Simulation summary

Formula; Symmetry; Case; Theory; Remark; Calculated E_gap [eV]; observed
IrFe₆Ge; R3̄m, no. 166; -; r2SCAN; -; 0.0; -
PdSrS₂; Cmcm, no. 63; -; HSE06; -; 1.3; -
Pb₃MnZr₅; P6₃/mcm, no. 193; -; r2SCAN; -; 0.0; -
Mn₂LiF₅; I4̄2m, no. 121; -; r2SCAN; -; 3.2; -
K2PdSb2; Cmcm; -; HSE06; -; 0.0; -
Ta2O5; C2/m; -; r2SCAN; -; 2.8; Ta2O5 (phase not stated): band gap = 4.0 eV
CuDyRb₂Se₃; R3̄m, no. 166; -; HSE06; 4f levels left out; 1.5; -
silver tantalate (AgTaO₃); R3̄c, no. 167; -; r²SCANh; -; 3.2; -
SiO2; Ama2; start: r²SCAN; GW (G0W0@r²SCAN); -; 9.7; SiO2 (phase not stated): band gap = 9.0 eV (indirect)
germanium(II) chloride (GeCl₂); P6₂, no. 171; -; rev-vdW-DF2; -; 3.0; -
LiB3O5; C2; -; DD-r²SCANH; -; 11.4; LiB3O5 (Pna21): band gap = 7.78 eV (298 K, direct)
CsLuSe2; P63/mmc; -; r2SCAN; -; 2.2; -
Co₆Li₁₁O₁₈; P1, no. 1; -; r²SCAN+U; -; 0.4; -
LaMoN3; R3c; -; HSE06; -; 1.9; -
AlLiSi₂O₆; C222, no. 21; -; r2SCAN; -; 5.7; -
LiAgPb2F6; P21/c; -; r2SCAN; -; 3.6; -